{"compound": "gaseous NiBr⁺", "system": "triplet, cation of: nickel monobromide", "method": "ωB97X-D3(BJ)", "remark": "a ground state's spin is unsure", "Ni-Br distance [Å]": 2.173}